Computed values

At the DFT-LDA level, CsScS2 (P-3m1) shows an elastic constant C33 of 141.9 GPa, an elastic constant C44 of 29.13 GPa, a Poisson's ratio (Hill average) of 0.273, a longitudinal speed of sound in a polycrystal of 4.945 km/s, a transverse speed of sound in a polycrystal of 2.766 km/s and an elastic Debye temperature of 317.5 K.